When FeCl3 (R-3) is measured, the ordered moment is 4.3 μB (for Fe, 4.2 K).
Q: What does rev-vdW-DF2 give for FeCl3 [P63/mcm]?
A: The density of states within about 0.2 eV of the Fermi level is 0.711 states/eV per atom, the spin polarisation near the Fermi level is -99.93 % and the largest spin moment on one atom is 0.949 μB.

Task: estimate the SevenNet-0 (machine-learned potential) result for GeIn [Pm-3m, No. 221].
Answer: elastic constant C11 45.43 GPa, elastic constant C12 49.99 GPa and elastic constant C44 2.59 GPa

Q: What does GGA-PBEsol give for ZrCdPbTe4 [R3m, No. 160]?
A: The formation energy is -0.45 eV per atom.

Q: What does PW91 give for Hg3Bi [Fm-3m]?
A: The mean Fermi velocity is 7.982 10⁵ m/s.